r2SCAN+rVV10 predicts that an isolated slab with 8 metal-atom layers built from bulk ferroelectric Pca21 ZrO2 in the (011) orientation (polar axis c, with 1 NH3 taken up on each face per 38 Å² cell) (remark: not checked against measurements; it may have no barrier to the lower form; only metastable) has a mean cation Bader charge in cation layer 7 (counted from the polarization's positive face) of 2.67 e and a mean cation Bader charge in cation layer 8 (counted from the polarization's positive face) of 2.64 e.
r2SCAN+rVV10 gives an isolated slab with 8 metal-atom layers built from bulk ferroelectric Pca21 HfO2 in the (101) orientation (polar axis c, with 1 × (3 O replaced by 2 N) on each face per 36 Å² cell, faces named by its polarization as cut) (remark: not checked against measurements; the film left that phase as it relaxed, and what it became depends on the search) a mean cation Bader charge in cation layer 7 (counted from the polarization's positive face) of 2.57 e and a mean cation Bader charge in cation layer 8 (counted from the polarization's positive face) of 2.45 e.
r2SCAN+rVV10 gives an isolated slab with 8 metal-atom layers built from bulk ferroelectric Pca21 Hf0.5Zr0.5O2 in the (101) orientation (polar axis c, Hf and Zr in alternate planes, with 2 × (O replaced by 2 F) on each face per 37 Å² cell) (remark: not checked against measurements; it may have no barrier to the lower form; only metastable) a mean cation Bader charge in cation layer 7 (counted from the polarization's positive face) of 2.70 e and a mean cation Bader charge in cation layer 8 (counted from the polarization's positive face) of 2.72 e.